Ba3Bi3Sc (Cmce) | r²SCAN+rVV10 | field gradient Vzz (Sc): 2.06 ×10²¹ V/m² | field gradient's asymmetry (Sc): 0.04 | quadrupole coupling size (Sc): 10.9 MHz | highest NQR line (Sc): 2.34 MHz
BiCeH2Ni (P6_3/mmc) | DFT-r2SCAN | quadrupole coupling size (Bi): 220 MHz | highest NQR line (Bi): 36.7 MHz | field gradient Vzz (H): 0.62 ×10²¹ V/m² | field gradient's asymmetry (H): 0.00 | quadrupole coupling size (H): 0.043 MHz | highest NQR line (H): 0.032 MHz